Calculations on Fr4Sb2S5 (P1) with r2SCAN+rVV10 yield an average volume per atom of 38 Å³/atom. In experiments on PrFeO3 (orthorhombic, Pnma), the density is 6.79 g/cm³. Calculations on PrFeO3 (I4/mmm, #139) with DFT (r2SCAN) yield a D_calc of 6.82 g cm⁻³ and a signed distance to the hull of all other phases (positive above) of 59 meV atom⁻¹. With hybrid DFT (HSE06), we obtain for lanthanum cerate (Fd-3m, #227) a theoretical minimum direct band gap of 4.01 eV. With DFT (r2SCAN), we obtain for a WNiB(111) slab (Cmcm, #63) (no spin) a specific surface energy of 2.6 J/m². With hybrid DFT (HSE06), we obtain for ScAl3O6 (R3, #146) a theoretical electronic band gap of 7.1 eV. Calculations on NaNdFeWO6 (P21, #4) with r2SCAN+U (remark: 4f moments left out) yield a net magnetic moment μ of 0.0 Bohr magnetons per atom. With r2SCAN+rVV10, we obtain for Tl2PdCl4F2 (I4/mmm, #139) an average volume per atom of 23 Å³/atom. Calculations on Ni2RuSe6 (P21/c, #14) with DFT (r2SCAN) yield a D_calc of 6.89 g cm⁻³, a signed distance to the hull of all other phases (positive above) of 13 meV atom⁻¹ and a cohesive energy of 3.80 eV atom⁻¹. With PBEsol+DMFT at 600 K, we obtain for Cs3CoBr5 (I4/mcm, #140) (double counting: following, kelvin: 600) a magnetic-ion contribution to the states at the poorer edge of that gap of 73 %. Calculations on TiFeCoGe (R-3m, #166) with DFT (r2SCAN) yield a formation energy from the elements of -0.4 eV atom⁻¹. With r2SCAN+U, we obtain for NiCo2O3 (P-3m1, #164) an average volume per atom of 9 Å³/atom. With hybrid DFT (HSE06), we obtain for AgSbP2 (I-42d, #122) a theoretical minimum direct band gap of 0.29 eV. Calculations on Sr3Fe3O8 (C2/m, #12) with r2SCAN+U+rVV10 yield a net magnetic moment μ of 0.3 Bohr magnetons per atom. With DFT (r2SCAN), we obtain for Al2Si2O7 (C2/m) an average volume per atom of 10 Å³/atom. With DFT (r2SCAN), we obtain for vaterite-type lutetium borate (C2/c, #15) a formation energy from the elements of -3.3 eV atom⁻¹. With DFT (r2SCAN), we obtain for Tl4Ag2Se3 (C2/m, #12) a formation energy from the elements of -0.3 eV atom⁻¹.